Ag$_{5}$F$_{4}$S (I4/m) by r2SCAN meta-GGA => wavelength of the dip in reflectivity 730 nm, minimum reflectance of the dip 9 %
Al$_{6}$PtRu$_{5}$ (Immm) by r2SCAN meta-GGA => wavelength of the dip in reflectivity 600 nm, minimum reflectance of the dip 30 %
BiLaPt$_{4}$ (F$\bar{4}$3m) by r2SCAN meta-GGA => wavelength of the dip in reflectivity 670 nm, minimum reflectance of the dip 49 %
Bi$_{2}$GaMg (P4/mmm) by r2SCAN+rVV10 => wavelength of the dip in reflectivity 560 nm, minimum reflectance of the dip 62 %
ordered Ba$_{0.5}$Sr$_{0.5}$MgBi$_{2}$ (I4mm) by r2SCAN+rVV10 => wavelength of the dip in reflectivity 680 nm, minimum reflectance of the dip 21 %
AuCrRh$_{2}$ (P4/mmm) by r2SCAN meta-GGA => wavelength of the dip in reflectivity 410 nm, minimum reflectance of the dip 62 %
Cu$_{2}$SbSe$_{4}$ (P$\bar{4}$2m) by r2SCAN meta-GGA => wavelength of the dip in reflectivity 550 nm, minimum reflectance of the dip 22 %
Au$_{2}$SnSr (P6$_{3}$/mmc) by r2SCAN meta-GGA => wavelength of the dip in reflectivity 470 nm, minimum reflectance of the dip 42 %
CS$_{3}$Sc$_{8}$Te$_{4}$ (R$\bar{3}$m) by r2SCAN meta-GGA => wavelength of the dip in reflectivity 470 nm, minimum reflectance of the dip 27 %
GeIrSc (P$\bar{6}$2m) by r2SCAN meta-GGA => wavelength of the dip in reflectivity 510 nm, minimum reflectance of the dip 39 %
MgRu$_{2}$Sb$_{2}$ (I4/mmm) by r2SCAN meta-GGA => wavelength of the dip in reflectivity 450 nm, minimum reflectance of the dip 37 %
AsC$_{2}$GaTa$_{4}$ (P$\bar{6}$m2) by r2SCAN meta-GGA => wavelength of the dip in reflectivity 520 nm, minimum reflectance of the dip 46 %
Ba$_{3}$Ir$_{4}$Si$_{16}$ (I4/mmm) by r2SCAN meta-GGA => wavelength of the dip in reflectivity 440 nm, minimum reflectance of the dip 41 %
NiRh$_{5}$Sc$_{6}$ (Immm) by r2SCAN meta-GGA => wavelength of the dip in reflectivity 440 nm, minimum reflectance of the dip 28 %
Ba$_{3}$ScTe$_{5}$ (P6$_{3}$/mcm) by r2SCAN+rVV10 => wavelength of the dip in reflectivity 660 nm, minimum reflectance of the dip 23 %
Ga$_{6}$InMg$_{2}$ (Immm) by r2SCAN meta-GGA => wavelength of the dip in reflectivity 600 nm, minimum reflectance of the dip 69 %